r²SCAN run on Al vacancy on Al/Au-terminated fluorite AuAl2(110), ideal cut (remark: this method missed its lab check on pure metals' adatoms; this ideal face wouldn't be stable in equilibrium) finished: migration energy barrier in the [-110] direction = 0.49 eV, activation energy for diffusion along [-110] (formation + migration), stoichiometric crystal at 300 °C = 1.11 eV, migration barrier perpendicular to [-110] = 0.49 eV, ΔEf + ΔEm for diffusive transport perpendicular to [-110], stoichiometric crystal at 300 °C = 1.11 eV
HSE06 run on 3C-SiC, migration of the manganese interstitial, path: the lowest for long-range travel, charge +2 (remark: not checked against measurements) finished: migration energy = 2.54 eV, activation volume for migration (positive when the barrier increases with pressure) = 2.6 Å³, dE_m/dε for in-plane biaxial strain, (001) plane (ε > 0 in tension) = -50 meV/%, (∂Em/∂ε)_min over orientations, uniaxial stress along [110], tension positive = -81 meV/%, upper limit over orientations of the slope of hopping barrier versus tensile strain, uniaxial loading along [110] = 27 meV/%
HSE06 run on cubic Y2O3, migration of the magnesium interstitial, path: the lowest for long-range travel, charge +2 (remark: not checked against measurements) finished: migration energy = 1.15 eV
r²SCAN+rVV10 run on diffusion of the Co self-interstitial along the coincidence interface of Si-terminated CoSi2(111) with two sheets of graphene, matched at 3:7 surface cells, rotated by 10.9°, graphene strained by 0.1% and 0.1% (remark: the same calculation in r2SCAN missed its lab check; an idealized interface; not relaxed in its magnetic state; a lower path may exist) finished: energy barrier to migration along [-101] = 1.55 eV, energy barrier to migration along [1-21] = 1.55 eV, migration barrier along the easiest direction, referenced to bulk = -1.19 eV, migration barrier in the easiest direction minus the bulk's, plus the segregation energy = -1.45 eV
r²SCAN run on diffusion of the Al vacancy in bulk NiAl (remark: this method missed its lab check) finished: Em = 1.99 eV
RPBE run on Ti adatom on Al-terminated Cmmm Al2Ti(001), ideal cut, lowest-energy termination, with the a axis shorter than b (remark: the same calculation in r2SCAN missed its lab check on pure metals' adatoms; its lowest form is Ti on Al's site plus Al adatom; uses lower magnetic states in which it wasn't relaxed; this ideal face wouldn't be stable in equilibrium) finished: migration energy barrier in the [100] direction = 1.10 eV, activation energy for diffusion along [100] (formation + migration), stoichiometric crystal at 300 °C = 1.78 eV, ETS − E(unreconstructed defect) for migration along [100] = 0.19 eV, migration barrier perpendicular to [100] = 1.75 eV, ΔEf + ΔEm for diffusive transport perpendicular to [100], stoichiometric crystal at 300 °C = 2.43 eV, TS energy across [100] relative to the unreconstructed defect = 0.83 eV
HSE06 run on zinc-blende SiGe (F-43m), K migration by the interstitial mechanism, an ordered alloy, path: the lowest for long-range travel, charge +1 (remark: not checked against measurements) finished: migration energy = 1.52 eV
r²SCAN run on TiSi2 (Fddd), migration of the magnesium interstitial, axes a < b < c (remark: not checked against measurements; a lower, disordered structure isn't counted) finished: activation energy for migration in the [101] direction = 0.55 eV, 3D migration barrier = 0.97 eV, highest saddle-point energy along the Mg diffusion path relative to bulk Mg = 4.30 eV, ΔE (true interstitial − most stable form, on a host atom's site) = 0.40 eV, direct interstitial hopping barrier (no intermediate substitutional configuration) = 0.96 eV
PBEsol run on AlN, vacancy-mediated beryllium diffusion on the aluminum sublattice, path: the lowest for long-range travel within one plane, charge -4 (remark: the pair may not be bound; not checked against measurements) finished: migration energy = 1.95 eV
r²SCAN run on Zr adatom on the Al/Zr-terminated L1_2-Al3Zr(111) surface, ideal cut (remark: this method missed its lab check on pure metals' adatoms; its lowest form is Zr on Al's site plus Al adatom; uses lower magnetic states in which it wasn't relaxed) finished: migration energy = 0.67 eV, total activation energy of diffusion (E_form + E_mig), stoichiometric crystal at 300 °C = 3.27 eV, migration barrier counted from the lowest metastable state on its path = 0.26 eV, saddle-point energy relative to the unreconstructed defect = 0.39 eV
r²SCAN run on Ti3SiC2 (P6_3/mmc), tungsten diffusing by the vacancy mechanism, on Si's site, paired with a vacancy of Si (remark: not checked against measurements; activation energies built on it missed their lab check) finished: migration energy in the (001) plane = 1.22 eV, highest saddle-point energy for solute jumps, relative to the most stable solute–vacancy pair = 1.22 eV
PBEsol run on V_Ru on hcp Ru(10-11), in a larger cell of 144 sites, ideal cut, lowest-energy termination (remark: the same calculation in r2SCAN missed its lab check on pure metals' adatoms) finished: migration energy barrier in the [010] direction = 1.17 eV, migration barrier perpendicular to [010] = 1.57 eV
PBEsol run on rutile GeO2 (P4_2/mnm), migration of the arsenic interstitial, path: the lowest for long-range travel along one line, charge +3 (remark: not checked against measurements) finished: migration energy = 1.41 eV
PBEsol on r²SCAN geometries run on Rh (Fm-3m), tungsten diffusing by the vacancy mechanism, on Rh's site, paired with a vacancy of Rh (remark: not checked against measurements) finished: 3D migration barrier = 2.29 eV, highest saddle-point energy for solute jumps, relative to the most stable solute–vacancy pair = 2.29 eV, solute–vacancy binding energy (positive = attractive) = -0.04 eV
HSE06 run on beta-Si3N4, migration of the silver interstitial, path: the lowest for long-range travel along one line, charge +1 (remark: not checked against measurements) finished: migration energy = 0.07 eV, activation volume for migration (positive when the barrier increases with pressure) = 0.1 Å³, dE_m/dε for in-plane biaxial strain, (001) plane (ε > 0 in tension) = -7 meV/%, change in migration barrier per unit tensile strain, uniaxial stress along [100] = -2 meV/%
PBEsol on r²SCAN geometries run on TaSi2 (P6222), Co migration by the vacancy mechanism, on Si's site, paired with a vacancy of Si (remark: not checked against measurements; activation energies built on it missed their lab check) finished: activation energy for migration in the [001] direction = 0.96 eV, upper bound on the migration barrier for three-dimensional diffusion = 1.09 eV, highest saddle-point energy for solute jumps, relative to the most stable solute–vacancy pair = 0.96 eV